{"formula": "reaction Ir(EtCp)(chd)* + O* → Ir(cyclo[CH2CHCHCHCHCH])(EtCp)* + OH* on Ir(111) precovered with 5.0 O per nm²", "case": "1.61 nm² cell, chd: 1,3-cyclohexadiene", "xc": "optB88-vdW//rev-vdW-DF2", "remark": "the same calculation in rev-vdW-DF2 missed its lab check on clean surfaces' barriers; an adsorbed state may be short-lived", "ETS − EIS, with the reactants adsorbed separately as the initial state [eV]": 1.13}
{"formula": "reaction Ru(C6H6)(tmm)* + O* → Ru(cyclo[CCHCHCHCHCH])(tmm)* + OH* on Ru(0001) precovered with 10.1 O per nm²", "case": "1.59 nm² cell, tmm: trimethylenemethane", "xc": "r2SCAN+rVV10//rev-vdW-DF2", "remark": "the same calculation in rev-vdW-DF2 missed its lab check on clean surfaces' barriers; only an estimate, as no saddle converged", "ETS − EIS, with the reactants adsorbed separately as the initial state [eV]": 1.29}
{"formula": "reaction Rh(EtCp)* + H* → Rh* + EtCpH* on Rh(100)", "case": "EtCpH: 1-ethylcyclopentadiene", "xc": "optB88-vdW//rev-vdW-DF2", "remark": "the same calculation in rev-vdW-DF2 missed its lab check; the path may rise further; only an estimate, as no saddle converged", "ETS − EIS, with the reactants adsorbed separately as the initial state [eV]": 1.92}
{"formula": "surface step Mo(CH2CHCH2)4* + H* → Mo(CH2CHCH2)3* + CH3CHCH2* on an Mo(110) slab carrying 11.4 preadsorbed H atoms per nm²", "case": "lateral cell area: 1.75 nm²", "xc": "rev-vdW-DF2", "remark": "this method missed its lab check on clean surfaces' barriers; the barrier may be too high, as the path starts above the reactants' lowest state; an earlier saddle may be higher", "ETS − EIS, with the reactants adsorbed separately as the initial state [eV]": 2.23}